Calculated properties

dissociation of SiCl2I2* into SiClI2* and Cl* on the Si-terminated TiSi(210) surface (lattice parameters b < c < a)
functional: rev-vdW-DF2
remark: not checked against measurements; an adsorbate has partly split
ΔE of reaction with adsorbates at infinite separation: -0.83 eV

third transition state in the aqueous cleavage of the Si-O bond of Si(OSiH3)3-OSiH3 (a cluster model of SiO2) by acid hydrolysis with H3O⁺, 3 further explicit waters, etchant at 1 mol/L, associative path; at this point: Si-O breaks
functional: ωB97M-V/SMD//B3LYP-D4
Si-O Wiberg bond order (bond to the leaving group): 0.21
IAO net charge q(Si) of the central atom: 1.92 e
IAO-derived partial atomic charge on the O being displaced: -0.86 e

thermal ALD of IrSi on Si-terminated IrSi(011) (axes b < a < c) from IrCp(CO)2, then Si2Cl6, then H2, doses: 10 Pa for 2 s then 100 Pa for 10 s then 100 Pa for 10 s, with 5 s purges
functional: a mean-field microkinetic model on optB88-vdW//rev-vdW-DF2 (worse than guessing on published processes)
remark: this model missed its lab check; growth from the precursor alone may be false; the precursor already loosens a ligand as it lands; the model has no sink for the precursor's carbon, so any that stays limits growth; no growth of IrSi; that may be false, as this functional puts deposition too far uphill; not yet steady
net Ir deposition per ALD cycle at 200 °C: 0.0099 atoms/nm²
net Si deposition per ALD cycle at 200 °C: 0.0084 atoms/nm²

the reaction Rh(C2H4)2(Cp)* → Rh(C2H4)2* + (Cp)* on Rh(111)
functional: harmonic transition-state theory on RPBE//rev-vdW-DF2
remark: the path may rise further; only an estimate, as no saddle converged; the reactant is unbound in this method, so this means little
log10 of the forward rate coefficient in s⁻¹ at 200 °C: 8.8
log10 of the forward rate coefficient in s⁻¹ at 300 °C: 9.6
log10 of the forward rate coefficient in s⁻¹ at 400 °C: 10.2

gas-phase dissociative electron attachment e⁻ + CH2SiMe3 → CH3Si(CH)(CH3)2⁻ + H, parent molecule: trimethylsilylmethyl radical
functional: PBE0-D3(BJ)//ωB97X-D3(BJ)
remark: not checked against measurements
thermochemical threshold Eth(0 K): 3.50 eV

monoclinic (P21/c) Hf0.5Zr0.5O2 with Be on 3.12% of the cation sites and compensating vacancies on 1.56% of the O sites, stress-free, one quasi-random Zr16Hf15BeO63 cell
functional: r2SCAN+rVV10
angle between the a and c axes of the monoclinic cell (β): 99.1 °
volume per cation site: 34.63 Å3

InGaZnO4 in the amorphous state, H atom (neighbours Ga at 1.66 Å (which has 3 O), Zn at 1.96 Å (2 O), Zn at 2.04 Å (4 O); nearest O at 2.66 and 2.67 Å) at an O vacancy holding one H (charge 0; as H on metal; the missing O was bonded to 1 Ga and 2 Zn; nearest metals Zn at 1.9 Å, Ga at 1.9 Å, Zn at 2.2 Å, Ga at 2.8 Å and Zn at 2.9 Å)
functional: r²SCAN
remark: a learned potential made the glass; the structure isn't a minimum in HSE06; this form is never the stable one in HSE06
site-projected s spin magnetisation (PAW sphere): 0.014 electrons

indium-doped wurtzite Al0.75Sc0.25N (4.17% of cation sites), fully relaxed, single Al34Sc12In2N48 SQS
functional: r2SCAN+rVV10
average Born dynamical charge of Al transverse to the c axis: 2.61 e
average Born effective charge of Al along the c axis: 2.72 e
average Born dynamical charge of Sc transverse to the c axis: 2.99 e
average Born effective charge of Sc along the c axis: 3.26 e
average Born dynamical charge of In transverse to the c axis: 2.71 e
average Born effective charge of In along the c axis: 2.93 e

HfO2 on Si(001) with a nitrided SiO2 interfacial layer, O atom (bonded to 2 Si at 1.66 Å with an angle of 138°; 1.7 Å from the defect's centre; 0.1 Å into the Si from the Si/SiO2 interface at the channel's lower face) at a Si dangling bond (backed by two Si and one O) (charge 0; spin moment 1 μB; 0.4 Å into the Si from the Si/SiO2 interface at the channel's lower face) in a stack
functional: HSE
remark: one small model of the interface
net charge on O from ground-state IAO population analysis: -0.87 e

alpha-quartz silica, As dopant on a Si site (AsSi), charge 0, spin 1/2, about C2 symmetry, nucleus: O with 1 Si at 1.62 Å and 1 As at 1.82 Å, 1.82 Å from the atom with the most spin, mean of 2 alike
functional: HSE
remark: this charge is never the stable one
¹⁷O HFC principal value Aii (lowest in magnitude): -87.6 MHz
¹⁷O A-tensor eigenvalue of intermediate magnitude: -88.1 MHz
oxygen-17 hyperfine interaction tensor eigenvalue farthest from zero: -208 MHz
core-polarization contribution to the ¹⁷O isotropic hyperfine coupling constant: 31.7 MHz

hexagonal aluminum nitride (AlN) (space group P63mc), cleavage through a sheet of Mg on Al sites in the (10-10) plane, wurtzite phase, Mg areal density 1.62 nm⁻², i.e. 1 per 4 in-plane primitive cells, no net charge, cleavage between atomic layers separated by 1.79 Å, mixed Al/N termination on each side
functional: r²SCAN
decohesion energy without relaxation at a separation of 0.25 Å beyond the equilibrium interplanar spacing: 0.539 J m-2
decohesion energy without relaxation at a separation of 0.45 Å beyond the equilibrium interplanar spacing: 1.329 J m-2
decohesion energy without relaxation at a separation of 0.65 Å beyond the equilibrium interplanar spacing: 2.141 J m-2
decohesion energy without relaxation at a separation of 0.9 Å beyond the equilibrium interplanar spacing: 3.036 J m-2
decohesion energy without relaxation at a separation of 1.4 Å beyond the equilibrium interplanar spacing: 4.266 J m-2
decohesion energy without relaxation at a separation of 2.2 Å beyond the equilibrium interplanar spacing: 5.121 J m-2

clean Hf-terminated Hf2Si(101) surface (CuAl2-type structure), terminated with the top layer 0.38 Å above the next ((Si)) layer, (1×1) surface cell
functional: r²SCAN
remark: not checked against measurements
interband share of electron reflection: 0.25

wurtzite ZnO with Mg on 16.7% of the cation sites, (0001) film at -2% biaxial strain, one quasi-random Zn40Mg8O48 cell
functional: r2SCAN+rVV10
remark: not checked against measurements
ε⊥(0) relative to c at fixed strain: 7.69
κ33 (static, fixed strain): 8.35

alpha-germanium, Co interstitial (Co_i), global-minimum configuration found for each charge state
functional: HSE
relaxation volume in charge state +1 with the Fermi level at the valence band maximum: 8.1 Å3
defect relaxation volume in charge state +1 at EF = E_CBM: 16.2 Å3
change in formation energy per unit tensile biaxial strain in the (001) plane for charge state +1 with the Fermi level at the valence band maximum: -48 meV/%
dE_f/dε (uniaxial stress ∥ [110], tensile ε > 0, q = +1, EF = E_VBM): -23 meV/%

amorphous indium gallium zinc oxide with an atomic ratio of In:Ga:Zn = 4:1:1, O atom (bonded to 4 In at 2.10 to 2.31 Å), defect-free, melt-quenched sample 1
functional: r²SCAN
remark: such values missed their lab check; a learned potential made the glass
electric quadrupole coupling constant C_Q of the O-17 nucleus: -2.15 MHz
η (EFG): 0.55

R3m-structured InGaZnO4 with 7.7×10²⁰ Ta atoms per cubic centimeter in place of 6.25% of its In atoms, crystal with separate Ga and Zn layers, neutral dopants in a periodic supercell, undoped r2SCAN lattice parameters, without SOC
functional: LAK on r2SCAN geometries
remark: not checked against measurements
zone-folding-corrected Fermi velocity ratio vF(doped)/vF(undoped band): 0.93
retained spectral weight (unfolded band, Fermi surface): 90 %
Ta character of the band at the Fermi surface: 5.6 %
band weight on replaced host atom (undoped, at FS): 1.6 %

gas-phase EI fragmentation pathway IrH2F2 + e⁻ → IrHF2 + H⁺ + 2e⁻
functional: CCSD(T)//ωB97X-D3(BJ)
remark: not checked against measurements
thermochemical threshold Eth(0 K): 16.16 eV

gas-phase reaction AlH(CH3)Cl → Al(CH3) + HCl
functional: r2SCAN-D4//PBE0-D3(BJ)
remark: the same calculation in ωB97M-V missed its lab check on main-group barriers; the saddle lies below the separated products
enthalpy of activation at 298 K for a single step: 279.4 kJ/mol

clean molybdenum (110) surface, reaction MoCp2H2 → C10H11Mo* + H* (by C-H scission; MoCp2H2 = bis(cyclopentadienyl)dihydridomolybdenum) at a full inhibitor layer of acetic acid (bound by AcOH → C2H3O* + O* + ½ H2; 3.9 per nm²), less one molecule per cell,, surface cell area 1.54 nm²
functional: r2SCAN+rVV10
remark: the inhibitors move aside, over an unknown barrier
d(C–H) of the reacting pair at the TS: 1.47 Å
d(H–Mo) of the reacting pair at the TS: 2.72 Å
d(C–Mo) of the reacting pair at the TS: 2.53 Å

isolated neutral Cd–Ta atom pair, lowest state found, head-on (180° c.m. scattering), c.m. energies
functional: scalar-relativistic PBE0
remark: not checked against measurements
minimum approach distance at an energy of 300 eV: 0.967 Å
minimum approach distance at an energy of 1000 eV: 0.730 Å
minimum approach distance at an energy of 3000 eV: 0.538 Å

C11b molybdenum disilicide, Zr dopant on a Mo site (ZrMo)
functional: GGA-PBEsol
remark: not checked against measurements
ΔEf at a hydrostatic volume change ΔV/V0 = -1.5%: 161 meV
ΔEf at a hydrostatic volume change ΔV/V0 = +1.5%: -159 meV
formation energy shift under -2% in-plane biaxial strain on (001): 208 meV
formation energy shift under +2% in-plane biaxial strain on (001): -227 meV
strain-induced shift in formation energy, uniaxial stress along [100], ε = -1%: 24 meV
strain-induced shift in formation energy, uniaxial stress along [100], ε = +1%: -54 meV

WCl5 adsorbate on the (110) face of chlorinated rutile TiO2, 2.6 terminal Cl/nm² and 2.6 bridging Cl/nm², 0.87 intact molecules per nm²
functional: r2SCAN+rVV10
remark: not checked against measurements; the gap nearly closes, so it's sensitive to the cell and method; depends on the slab's thickness
energy of adsorption, negative when adsorption is favorable: -1.20 eV

amorphous In-Zn oxide (In:Zn = 1:3), O atom (bonded to 1 In and 3 Zn; 3.44 Å from the defect) at an O vacancy (charge +2; the missing O was bonded to 3 In and 1 Zn; nearest metals In at 2.0 Å, In at 2.2 Å, In at 2.6 Å, Zn at 2.8 Å and Zn at 2.9 Å)
functional: r²SCAN
remark: not checked against measurements; a learned potential made the glass; includes a lasting rearrangement of the glass; without the cell's charged background, about 0.2 eV higher per unit of positive charge; with the core hole its sign may differ
initial-state O 1s core-level shift (CLS) from the mean O binding energy in the defect-free film: 0.01 eV
initial-state ΔBE(O 1s) vs. the same atom without the defect: -0.13 eV

gas-phase reaction Ga(NEt2)3 + H2S → Ga(NEt2)2(SH) + HNEt2
functional: r2SCAN-D4//PBE0-D3(BJ)
remark: not checked against measurements
ΔH(298 K) of reaction: -63.7 kJ/mol

acid hydrolysis of the Ge–Si bond in the SiGe cluster model Ge(SiH3)(OH)2-SiH3 by aqueous H3O⁺, direct reaction in 1 M etchant without forming an adduct, 3 extra explicit solvent waters
functional: r2SCAN-D4/SMD//B3LYP-D4
remark: this method missed its lab check; the change with temperature is unreliable; probably too high, as the hydronium must stay beside the bond; ωB97M-V's barriers for Ge and SiGe are far above those from measured etch rates
log₁₀(k_TST/s⁻¹) per bond (80 °C, [etchant] = 1 M): -15.9
log₁₀(k_TST/s⁻¹) per bond (160 °C, [etchant] = 1 M): -12.6

outward migration of atomic hydrogen at the aluminum-terminated (100) surface of RuAl, absorbed H (up to 2.15 Å deep) to adsorbed, each in its lowest-energy site, 1.4 atoms/nm²
functional: BEEF-vdW on rescaled rev-vdW-DF2 geometries
remark: not checked against measurements; has an imaginary mode, so a lower structure may lie near
overall activation barrier Ea (not ZPE-corrected): 0.53 eV

β-silicon nitride, Sc dopant on a Si site (ScSi), spin state with total moment 1 μB for defect charge 0 and 0 μB for defect charge -1
functional: HISS
remark: this method missed its lab check
(0/−) acceptor level above the valence band: 1.01 eV
(0/−) acceptor level below the conduction band: 5.62 eV

Rh_Pd in free-standing monolayer penta-PdS2
functional: r2SCAN+rVV10
remark: not checked against measurements
formation energy when neutral (from fcc Rh and fcc Pd): 0.52 eV

clean (010) surface of orthorhombic NiSi (Pnma setting with b < a and b < c), etch step Cl2(g) → Cl (on 1 Si) + Cl (on 2 Ni) (Cl2 breaking its Cl-Cl bond), 1.13 nm² supercell
functional: r2SCAN+rVV10
remark: the surface is metastable, as it has a lower form
ΔZPE of reaction (separated reactants → product): 0.02 eV

gaseous bis(tert-butylamino)silane (SiH2(NHtBu)2), N atom (bonded to H, C and Si; one of 2 alike), gas phase, single molecule
functional: r2SCAN ΔSCF on r2SCAN+rVV10 geometries
N 1s core-electron binding energy (CEBE) relative to vacuum after calibration to a single measured line: 403.54 eV
XPS chemical shift of N 1s vs. N bonded to 3 H in NH3(g): -1.98 eV
N 1s BE shift, initial-state part (reference: N bonded to 3 H in gas-phase NH3): -0.29 eV
final-state relaxation contribution to the N 1s chemical shift from nitrogen bonded to 3 hydrogen atoms in the free NH3 molecule: -1.69 eV

O-deficient, Y-doped monoclinic Hf0.5Zr0.5O2 (P21/c), 18.8% of cation sites holding Y and 4.69% of O sites empty for charge neutrality, fully relaxed, single Hf13Zr13Y6O61 SQS
functional: r2SCAN+rVV10
remark: not checked against measurements
bulk modulus (Voigt–Reuss–Hill average): 179 GPa
Hill-averaged shear modulus: 86 GPa

the reaction CH2NH2* → CH2* + NH2* on Al-terminated Al3Ta(110)
functional: optB88-vdW//rev-vdW-DF2
remark: not checked against measurements
ΔE of reaction with adsorbates at infinite separation: -0.74 eV